DFT results

Compound	Case	Functional	Remark	Share of sites most stable in charge state +2 [%]	Share of sites most stable in charge state 0 [%]
V_O in amorphous In-Zn-O (In:Zn = 1:5 at. ratio)	24 electron-trapping sites sampled, Fermi level at the CBM	HSE06 hybrid DFT	a learned potential made the glass; not checked against measurements	88	12